DFT results

* cubic indium(III) phosphide [F-43m, #216], substitutional Sn on the In site neighboring substitutional Cd on the In site, charge 0, atom: Cd with 4 P at 2.54 to 2.58 Å, part of the defect: r²SCAN ΔSCF (remark: such values missed their lab check, which had only other elements; one k-point can split like atoms by about 0.3 eV) ΔE_B(Cd 3d) relative to Cd_In (q = -1) 0.30 eV, initial-state Cd 3d binding-energy shift with respect to the Cd_In defect with charge -1 0.30 eV, final-state contribution to the Cd 3d core-level shift relative to Cd on the In site in charge state -1 0.00 eV